DFT results

Formula, Space group, System, Method, Remark, Result
CH₃O* on the Ni-terminated δ-Ni₂Si(100) surface (axes b < a < c), -, -, rev-vdW-DF2, this method missed its lab check, "energy of formation from CH₄(g), H₂O(g) and H₂(g) 0.33 eV"
gas-phase dissociation InMe2(hfac) → InMe2 + hfac, -, hfac: hexafluoroacetylacetonato, ωB97M-V//ωB97X-D3(BJ), not checked against measurements, bond dissociation energy D_0 4.44 eV
second intermediate in the aqueous cleavage of the Si-O bond of Si(OSiH3)2(OH)-OSiH3 (a cluster model of SiO2) by HF with H3O⁺, -, "3 further explicit waters, etchant at 1 mol/L, its parts already together, associative path; at this point: adduct", ωB97M-V/SMD//B3LYP-D4, -, Wiberg bond index of the Si–O bond to the leaving group 0.32; IAO atomic charge at the Si centre 1.94 e; IAO partial charge of the leaving oxygen atom -0.83 e; Si-F Wiberg bond order (new bond) 0.54
polar orthorhombic HfO₂ (space group Pca2_1) with 12.5% of the cations replaced by Sc and 12.5% by Nb, -, "0 GPa, Hf₂₄Sc₄Nb₄O₆₄ quasirandom supercell, single configuration, single domain, 1-axis on the long axis, 3-axis on the polarization vector as defined from cubic fluorite", DFT-PBEsol, not checked against measurements, piezoelectric modulus e33 -1.36 C/m²; piezoelectric modulus e31 -1.97 C/m²; piezoelectric modulus e32 -1.62 C/m²; piezoelectric modulus e15 -0.34 C/m²; piezoelectric modulus e24 0.73 C/m²
amorphous In-Ga-Zn oxide (In:Ga:Zn = 3:1:2), -, "O atom (neighbours Zn at 2.06 Å (which has 4 O), In at 2.09 Å (6 O), In at 2.12 Å (5 O); 2.38 Å from the defect) at interstitial H (charge 0; as H on metal; nearest metals Zn at 1.7 Å, Zn at 1.9 Å, Zn at 2.7 Å, In at 3.0 Å and Zn at 3.1 Å)", HSE06 on r²SCAN geometries, a learned potential made the glass; the structure isn't a minimum in HSE06; this form is never the stable one in HSE06, ¹⁷O Fermi contact term -51.0 MHz; smallest-magnitude ¹⁷O A-tensor principal component -29.0 MHz; principal ¹⁷O HFCC (middle in magnitude) -30.0 MHz; ¹⁷O hyperfine principal value (largest in magnitude) -95.0 MHz
HfCl₄ on an amorphous HfO₂ film surface with [OH] = 6.7 nm⁻², -, molecularly adsorbed at 0.84 per nm², r²SCAN+rVV10, "one small patch, and a learned potential made the glass", deformation energy of the surface 1.55 eV; adsorbate contribution to the deformation energy 1.54 eV; adsorbate-surface interaction energy E_int at the adsorbed geometry -5.94 eV; dispersion component of the adsorption energy from the nonlocal correlation functional -0.52 eV; change in zero-point energy upon adsorption 0.02 eV; highest normal-mode wavenumber of the adsorbate in the harmonic approximation 348 cm-1
"Pd_n (n = 3) on O-precovered Ru(0001) (¼ ML O in hcp hollows, 2×2 periodicity)", -, "most stable configuration found, no reaction with the surface", r²SCAN+rVV10, this method missed its lab check; rests on an intact structure that is metastable against reacting with the surface; the slab's magnetism may be an artefact, binding energy per atom relative to isolated adatoms (positive = bound) 0.16 eV; ΔE for detaching one adatom to infinite separation on the surface 0.41 eV; average energy per atom needed to remove all atoms of the cluster from the surface to vacuum as free atoms 3.86 eV
gas-phase reaction BCl(OH)2 → B(OH)2 + Cl, -, -, a collision-limit estimate on ωB97M-V//PBE0-D3(BJ), not checked against measurements, "upper-bound log10 k(p→∞) at 200 °C, with k in s⁻¹ -39.9; upper-bound log10 k(p→∞) at 300 °C, with k in s⁻¹ -30.0; upper-bound log10 k(p→∞) at 400 °C, with k in s⁻¹ -23.0"
2×1-reconstructed Si(001) with all other surface sites terminated by Cl, -, "reaction SbH3(g) → SbH2* + H* (dissociative adsorption) at the two atoms of one dimer (bare Si and bare Si), computational cell spanning 2.36 nm^2", rev-vdW-DF2//r²SCAN+rVV10, r2SCAN+rVV10 missed its lab check on barriers, intrinsic activation energy (adsorbed state to transition state) 0.42 eV; ΔETS (vs. separated reactants) -0.64 eV; barrier ΔE‡ to the back reaction 1.98 eV
ZrB₂, "P6/mmm, no. 191", "AlB₂ structure, sheared on the (10-10) plane in the [-12-10] direction, all other stresses zero", DFT-r2SCAN, -, τ_true at shear strain γ = 1.4% 3.64 GPa; τ_true at shear strain γ = 3.5% 9.07 GPa; τ_true at shear strain γ = 7% 17.9 GPa; τ_true at shear strain γ = 10.5% 26.0 GPa; τ_true at shear strain γ = 14% 32.7 GPa; τ_true at shear strain γ = 17.5% 36.0 GPa
*Ti(CH₃)(NH₂)Cl₃ → *Ti(CH₃)(NH)Cl₃ + *H on the N/Ti-terminated TiN(100) facet, -, -, harmonic transition-state theory on r²SCAN+rVV10//rev-vdW-DF2, the same calculation in rev-vdW-DF2 missed its lab check on barriers, "log10 of the forward rate constant in s⁻¹ at 200 °C -0.4; log10 of the forward rate constant in s⁻¹ at 300 °C 1.9; log10 of the forward rate constant in s⁻¹ at 400 °C 3.5; log10 of the reverse rate constant in s⁻¹ at 300 °C, per site at unit coverages 6.7"
organosilica glass (SiCOH) with Si:CH3 = 3:1 (model composition Si₃₀C₁₀O₅₅H₃₀), -, "reaction Si-CH3 + NH3 → Si-NH2 + CH4 of one molecule with one Si-CH3 bond, scission of one 1.83 Å bond chosen for its low-lying transition state, with 3 O and 1 C around the attacked silicon and 3 H and 1 Si around the leaving carbon, whose other bonds lie 110°, 111° and 112° from it", r²SCAN on r²SCAN+rVV10 geometries, the same calculation in r2SCAN+rVV10 missed its lab check on reaction energies; the glass is a bond-switching model, "energy change on reaction (starting from the free gas and the empty glass, by-product lost to the gas phase, negative if energetically favoured) -0.84 eV"
amorphous InGaZnO4 (cooled at 270 K/ps), -, "Ga atom (with a share of the trapped electrons; neighbours O at 1.85, 1.92 and 1.96 Å; nearest metal In at 2.76 Å; 1.69 Å from the defect) at an O vacancy (charge 0; the missing O was bonded to 1 In, 1 Ga and 2 Zn; nearest metals Ga at 1.7 Å, In at 1.8 Å, Zn at 2.5 Å, Zn at 2.6 Å and Ga at 3.4 Å)", HSE06 ΔSCF on r²SCAN geometries, not checked against measurements; a learned potential made the glass, gallium 2p core-level binding energy minus its mean value in the film without defects -0.50 eV
electron-attachment-induced fragmentation of vapor-phase TiCl₃(NCO) into TiCl₂(NCO)⁻ and neutral Cl, -, -, PBE0-D3(BJ)//ωB97X-D3(BJ), not checked against measurements, thermochemical threshold at 0 K 1.81 eV
reaction Mo((CH3)3CN)2(N(CH3)2)2* + O* → Mo((CH3)3CN)2(CH3NCH2)(N(CH3)2)* + OH* on Mo(110) precovered with 9.1 O per nm², -, periodic surface cell of 1.75 square nanometres, harmonic transition-state theory on rev-vdW-DF2, "this method missed its lab check on clean surfaces' barriers; the layer rearranges into a higher form than its reference, and a lower one may exist; may be too fast, as any rise to the separated fragments isn't counted", "log10 of the site-normalized forward rate constant in s⁻¹ at unit coverages, 200 °C -0.4; log10 of the site-normalized forward rate constant in s⁻¹ at unit coverages, 300 °C 1.9; log10 of the site-normalized forward rate constant in s⁻¹ at unit coverages, 400 °C 3.5"
TiB2, P6/mmm, "Ag migration by the vacancy mechanism, on Ti's site, paired with a vacancy of Ti", DFT-r2SCAN, not checked against measurements; may not be converged with the cell's size, "vacancy–solute binding energy, positive for attraction 0.12 eV"
the reaction ZnF* + H* → Zn* + HF* on Ir(111), -, -, harmonic transition-state theory on rev-vdW-DF2, "this method missed its lab check on barriers; the saddle is only one stage's, and another may be higher; DFT didn't follow the whole path", "log10 of the site-normalized forward rate constant in s⁻¹ at unit coverages, 200 °C 4.5; log10 of the site-normalized forward rate constant in s⁻¹ at unit coverages, 300 °C 6.0; log10 of the site-normalized forward rate constant in s⁻¹ at unit coverages, 400 °C 6.9; log10 of the reverse rate constant in s⁻¹ at 300 °C, per site at unit coverages 12.8"
perovskite-structured SrTiO₃, -, "(111)-oriented film under 0% biaxial strain, space group R3c, pseudocubic axes with a ≤ b ≤ c, single domain, 0 K, constant strain", r²SCAN+rVV10 with PBEsol's Born charges and ε∞, "this method missed its lab check; functionals disagree on whether it's polar; seems to include a switch that may be irreversible; the cell is polar, so this may be a frozen ferroelectric's response; its symmetry isn't settled; omits the quantum motion that keeps real SrTiO3 non-polar", "ΔD/(ε0 ΔE) normal to the film between E = ±1 MV/cm 302; field-induced polarization perpendicular to the film at 1 MV/cm, for the stiffer field polarity 12.69 μC/cm2; ESD (1 MV/cm, field normal to film, stiffer sense) 5.09 J/cm³"
Ti₂AlN, "P6₃/mmc, no. 194", interstitial tungsten diffusion, DFT-r2SCAN, -, transition-state tungsten magnetic moment 0.0 Bohr magnetons; transition-state relaxation volume 14.7 Å³; d_min(W-Al) at the TS 2.44 Å; d_min(W-Ti) at the TS 2.55 Å
low quartz (SiO₂), -, "complex of a zirconium-on-silicon substitution and a boron-on-silicon substitution (Zr_Si–B_Si), charge -1, atom: Zr with 4 O at 1.89 to 1.97 Å, part of the defect", r²SCAN ΔSCF, "such values missed their lab check, which had only other elements", "Zr 3d XPS chemical shift vs. Zr on the Si site (q = 0) -1.19 eV; Zr 3d BE shift due to initial-state effects, relative to the Zr-on-Si defect at q = 0 -1.15 eV; final-state component of the Zr 3d CLS (vs. Zr_Si with q = 0) -0.04 eV"
supported W_5 cluster on bare GaN(10-10), -, most stable horizontal arrangement, r²SCAN+rVV10, the program warned about an electronic state, "shortest intracluster W–W distance 2.24 Å; nearest-neighbor distance to a surface N atom 1.92 Å; overall charge state of the cluster from Bader charge analysis 1.94 e; Σm_Hirshfeld over the cluster atoms (spin only) 2.0 Bohr magnetons; adhesion energy of the cluster to the support, without cluster relaxation energy (positive = attractive) 13.59 eV"
polar Pca2₁ ZrO₂ containing Bi on 12.5% of cation sites together with compensating O-site vacancies on 3.12% of O sites, -, "cell and ions relaxed to zero stress, single Zr₂₈Bi₄O₆₂ SQS cell", DFT-HSE06, not checked against measurements, mean high-frequency relative permittivity 4.80
clean (111) facet of Cu₂O, -, "ordered monolayer of the carboxylic acid C13H10O2 (R-COOH → RCOO* + H*, R = biphenyl-4-yl, H* on a surface anion), areal density 4.84 nm⁻², 3-molecule supercell", r²SCAN+rVV10 on rev-vdW-DF2 geometries, "this kind of calculation missed its lab check; such changes were mostly too negative; a non-stoichiometric surface may be more stable; not every molecule is bonded to the surface; protons moved, so the layer isn't quite the equation's product; includes a rearrangement of the surface", "ΔΦ (vacuum level shift, no band bending) -2.07 eV"
reaction IrCp(CO)2* → IrCp(CO)* + CO* on Si-terminated IrSi(011) (axes b < a < c), -, -, harmonic transition-state theory on r²SCAN+rVV10//rev-vdW-DF2, the same calculation in rev-vdW-DF2 missed its lab check on barriers, "log10 of the forward rate constant in s⁻¹ at 200 °C 10.5; log10 of the forward rate constant in s⁻¹ at 300 °C 11.0; log10 of the forward rate constant in s⁻¹ at 400 °C 11.4; log10 of the reverse rate constant in s⁻¹ at 300 °C, per site at unit coverages 9.3; log10 of the reaction probability per gas-surface collision at 300 °C 0.0"
gas-phase silylation Al(CH3CH(CH3)O)(CH3)2 + SiH4 → Al(SiH3)(CH3)2 + CH3CH(CH3)OH, -, -, ωB97X-D3(BJ), -, "length of the first reactant's aluminum–oxygen bond undergoing reaction 1.70 Å; MBO of the reacting Al–O bond in reactant 1 1.14; atomic charge of Al in the first reactant from Hirshfeld population analysis 0.61 e; H–Si bond length (reacting bond, second reactant) 1.48 Å; H-Si Mayer BO (reacting bond, reactant 2) 0.96"
Ba-doped antipolar orthorhombic Pbca Hf₀.₅Zr₀.₅O₂ with 3.12% Ba on the cation sites and 1.56% charge-compensating O vacancies on the O sites, -, "cell and ions relaxed to zero stress, single Zr₁₆Hf₁₅BaO₆₃ SQS cell", HSE06 on r²SCAN+rVV10 geometries, not checked against measurements, "highest occupied level relative to that of the polar Pca2_1 phase, aligned at the anions -0.09 eV; conduction band minimum relative to that of the polar Pca21 phase (aligned at the anions) 0.06 eV"
two-atom system of uncharged Ni and Ru in free space, -, "lowest electronic state located, positive if the negative end points away from Ru", scalar-relativistic r²SCAN, -, μ at 1.3 Å separation 1.85 D; μ at 1.4 Å separation 1.78 D; μ at 1.5 Å separation 1.55 D; μ at 1.6 Å separation 0.76 D; μ at 1.8 Å separation 0.63 D; μ at 2 Å separation 0.52 D
a-Si₃N₄ surface bearing 4.3 NH₂ groups and 4.3 NH groups per nm², -, "reaction N-H* + HfCp2Me2 → N-Hf(C5H5)2Me* + CH4 (HfCp2Me2 = bis(cyclopentadienyl)dimethylhafnium) at a full inhibitor layer of acetic acid (bound by AcOH + NH2* → C2H3O2* + NH3; 4.3 per nm²), 1.16 nm² periodic slab model", HSE06-D3(BJ)//r²SCAN+rVV10, not checked against measurements; its edge-sharing tetrahedra may be unusually reactive; one patch of a glass that a learned potential made; the slab has a lower form, "ΔE, separated reactants → adsorbed products 0.84 eV; ΔE_rxn (separated reactants → separated products) -0.49 eV"
surface reaction SiCH₃* + H* → CH₄* + Si* on the Co(0001) surface, -, -, harmonic transition-state theory on RPBE//rev-vdW-DF2, -, "log10 of the site-normalized forward rate constant in s⁻¹ at unit coverages, 200 °C -10.1; log10 of the site-normalized forward rate constant in s⁻¹ at unit coverages, 300 °C -6.0; log10 of the site-normalized forward rate constant in s⁻¹ at unit coverages, 400 °C -3.1; log10 of the reverse rate constant in s⁻¹ at 300 °C, per site at unit coverages -2.0"
CO₂ on CsCl-type RuSi(110) terminated by both Ru and Si, -, -, r²SCAN+rVV10//rev-vdW-DF2, the same calculation in rev-vdW-DF2 missed its lab check on binding energies, harmonic Gibbs free energy of adsorption at 10 Pa and 200 °C 0.72 eV; harmonic Gibbs free energy of adsorption at 10 Pa and 300 °C 0.90 eV; harmonic Gibbs free energy of adsorption at 10 Pa and 400 °C 1.09 eV
gaseous CBr2, -, name: dibromomethylene, B2GP-PLYP-D3(BJ)//ωB97X-D3(BJ), -, vertical ionisation energy (VIE) 9.42 eV; adiabatic ionisation potential (AIP) 8.65 eV
gaseous MgBr2, -, name: magnesium dibromide, ωB97M-V//ωB97X-D3(BJ), -, contribution of bromine 4p atomic orbitals to the molecular orbital that loses an electron on vertical ionization 99 %; RMS radius of the vertically ionized orbital 2.6 Å